CoPrSb₂ (space group No. 129)
functional: r²SCAN
remark: 4f moments left out
largest atomic magnetic moment: 1.44 Bohr magnetons
μ_0M_s: 0.00 T
magnitude of the spin polarisation P at the Fermi energy: 0.0 %
min(E_non-FM) − EFM: -15 meV per magnetic atom

L10 FeNi (space group No. 123)
functional: r²SCAN
largest atomic magnetic moment: 2.95 Bohr magnetons
μ_0M_s: 1.84 T
magnitude of the spin polarisation P at the Fermi energy: 55 %
min(E_non-FM) − EFM: 137 meV per magnetic atom
expt.: Fe0.5Ni0.5 (alloy, Fm-3m): ordered moment 2.54 μB (single crystal, for Fe, 300 K, disordered, neutron scattering); FeNi (Fm-3m): saturation magnetisation 1.6 T (nominal composition, typical value)